Simulation summary

gas-phase dissociative ionization e⁻ + Hf(NMe2)2(OiPr) → Hf(NMe2)(OiPr) + NMe2⁺ (rearranged) + 2 e⁻
functional: B2GP-PLYP-D3(BJ)//ωB97X-D3(BJ)
remark: not checked against measurements
0 K thermochemical threshold energy: 9.48 eV

the gas-phase dissociative ionization e⁻ + LaCp2Br → LaCp2⁺ + Br + 2 e⁻
functional: ωB97M-V//ωB97X-D3(BJ)
remark: not checked against measurements
0 K thermochemical threshold energy: 9.35 eV

gas-phase ion-pair formation e⁻ + Pd(OH)(dmap) → Pd(OH)⁻ + dmap⁺ (rearranged) + e⁻, dmap: 1-dimethylamino-2-propoxo
functional: ωB97M-V//ωB97X-D3(BJ)
remark: not checked against measurements
0 K thermochemical threshold energy: 6.08 eV

gas-phase ion-pair formation e⁻ + SiH2(SMe) → SiH2⁻ + SMe⁺ (rearranged) + e⁻
functional: PBE0-D3(BJ)//ωB97X-D3(BJ)
remark: not checked against measurements
0 K thermochemical threshold energy: 9.68 eV

the gas-phase dissociative ionization e⁻ + LaH(tBu)2 → La(tBu)2 + H⁺ + 2 e⁻
functional: r²SCAN-D4//ωB97X-D3(BJ)
remark: not checked against measurements
0 K thermochemical threshold energy: 16.38 eV

gas-phase dissociative electron attachment e⁻ + Zr(OMe)4(PH3) → Zr(OMe)4⁻ + PH3
functional: r²SCAN-D4//ωB97X-D3(BJ)
remark: not checked against measurements
0 K thermochemical threshold energy: 0.46 eV

gas-phase dissociative ionization e⁻ + V(NtBu)I3 → VI3⁺ + NtBu + 2 e⁻
functional: ωB97M-V//ωB97X-D3(BJ)
remark: not checked against measurements; the double hybrid and the other functionals disagree
0 K thermochemical threshold energy: 12.42 eV

gas-phase dissociative ionization e⁻ + Ir(NMe2)2 → Ir(NMe2) + NMe2⁺ (rearranged) + 2 e⁻
functional: PBE0-D3(BJ)//ωB97X-D3(BJ)
remark: not checked against measurements
0 K thermochemical threshold energy: 9.25 eV

gas-phase dissociative electron attachment e⁻ + YCp2(SiH3) → YCp(SiH3)⁻ + Cp
functional: ωB97M-V//ωB97X-D3(BJ)
remark: not checked against measurements
0 K thermochemical threshold energy: 3.89 eV

gas-phase dissociative ionization e⁻ + GeEtCl3 → GeCl3⁺ + C2H5 + 2 e⁻
functional: CCSD(T)//ωB97X-D3(BJ)
remark: not checked against measurements
0 K thermochemical threshold energy: 11.79 eV

gas-phase dissociative electron attachment e⁻ + La(NH2)(NEtMe)2 → La(NEtMe)2⁻ + NH2
functional: ωB97M-V//ωB97X-D3(BJ)
remark: not checked against measurements
0 K thermochemical threshold energy: 3.51 eV

gas-phase dissociative electron attachment e⁻ + LaH(NMe2)2 → La(NMe2)2 + H⁻
functional: B2GP-PLYP-D3(BJ)//ωB97X-D3(BJ)
remark: not checked against measurements
0 K thermochemical threshold energy: 2.27 eV